Computed values

formula & space group & system & method & remark & result \\
\hline
Sn2SiTe6 & P-31m, trigonal & - & r2SCAN+rVV10 & - & mean atomic volume 31.4 Å3/atom \\
BCN & P2/m, monoclinic & - & r2SCAN, quasi-harmonic to first order & - & r²SCAN orientation-averaged coefficient of linear thermal expansion at 300 K 1.6 10⁻⁶/K; mean α_L (r²SCAN, 300–1000 K) 3.8 10⁻⁶/K; mode-averaged Grüneisen parameter at 300 K calculated with the r²SCAN functional 0.80; thermal pressure coefficient αK_T at 300 K calculated with r²SCAN 1.88 MPa/K \\
Li7O3 & R-3m & - & r²SCAN & the magnetic order is undecided & net magnetic moment μ 0.10 μB/atom \\
MgPtSn2 & Imm2, orthorhombic & - & r²SCAN & - & formation energy per atom -0.42 eV atom⁻¹ \\
Ru2SiO7 & P21, monoclinic & - & r2SCAN+rVV10 & - & formation energy per atom -1.64 eV atom⁻¹ \\
Mn2CoAl3 & C2/m, monoclinic & - & r²SCAN & - & theoretical density 5.33 g cm⁻³; energy above the lowest-energy combination of other phases 68 meV per atom; cohesive energy of the solid 3.99 eV atom⁻¹; density of states at the Fermi level 0.23 per eV per atom \\
Li2CaF4 & I422, tetragonal & - & r2SCAN+rVV10 & - & net magnetic moment μ 0.00 μB/atom \\
LiMgVO4 & Cmcm, orthorhombic & - & G₀W₀@r2SCAN, before the exciton & - & calculated QP gap E_g (G₀W₀, no e–h interaction) 6.01 eV \\
ScZrPS6 & C2/c, monoclinic & - & r2SCAN+rVV10 & - & bulk modulus K 18 GPa \\
Mo4CrMnFe2Pt8 & P4/mmm, tetragonal & - & r²SCAN & - & theoretical density 15.26 g cm⁻³; energy above the lowest-energy combination of other phases 25 meV per atom; cohesive energy of the solid 5.64 eV atom⁻¹; density of states at the Fermi level 0.58 per eV per atom \\
K5Ag4TbAu4F32 & P4, tetragonal & (1 2 1)-oriented surface & r²SCAN & may be polar & surface energy γ 0.31 J/m2 \\
MnFe2 & Cmcm, orthorhombic & (1 5 0)-oriented surface & r²SCAN & - & surface energy γ 1.92 J/m2 \\
V2GaSn & Cmmm, orthorhombic & - & r²SCAN & - & formation energy per atom -0.15 eV atom⁻¹ \\
Mn6Fe17O32 & C2/m, monoclinic & - & r2SCAN+U & - & net magnetic moment μ 0.98 μB/atom \\
Pd2CdPb & Fm-3m, cubic & - & r2SCAN+rVV10 & - & theoretical density 12.17 g cm⁻³; energy above the lowest-energy combination of other phases 56 meV per atom; cohesive energy of the solid 3.66 eV atom⁻¹; density of states at the Fermi level 0.31 per eV per atom \\
Co2Pd3CuZn6 & P-3m1, trigonal & (01-14)-oriented surface & PBEsol & - & surface energy γ 1.54 J/m2 \\
BaGeTeO6 & P312, trigonal & - & r²SCAN & - & theoretical density 5.44 g cm⁻³; energy above the lowest-energy combination of other phases -55 meV per atom; cohesive energy of the solid 4.76 eV atom⁻¹ \\
CrSn2O6 & P-31m, trigonal & - & r2SCAN+U+rVV10 & - & net magnetic moment μ 0.22 μB/atom \\
Ta2Cr2C3 & R-3m, rhombohedral & - & r²SCAN & - & mean atomic volume 11.2 Å3/atom \\
Ag5Fe3F14 & R-3m, rhombohedral & - & r²SCAN & - & energy above the lowest-energy combination of other phases 19 meV per atom \\
CsV3Se3 & P21/m, monoclinic & - & r2SCAN+rVV10 & the magnetic order is undecided & net magnetic moment μ 0.00 μB/atom \\
Mn2PtAl & I4/mmm, tetragonal & - & r²SCAN & - & maximum magnetic moment on an individual atom 3.73 μB; magnetisation μ_0M 0.00 T; unsigned degree of spin polarisation at E_F 0.00 %; energetic preference for ferromagnetism over the lowest-lying alternative ordering -76 meV per magnetic atom \\
HfGaC & P4/nmm & - & r²SCAN & - & theoretical density 8.74 g cm⁻³; cohesive energy of the solid 5.98 eV atom⁻¹; density of states at the Fermi level 0.316 per eV per atom \\
CrSi2O2N3 & Imm2, orthorhombic & - & r2SCAN+rVV10 & - & maximum magnetic moment on an individual atom 0.92 μB; magnetisation μ_0M 0.00 T; energetic preference for ferromagnetism over the lowest-lying alternative ordering -42.8 meV per magnetic atom \\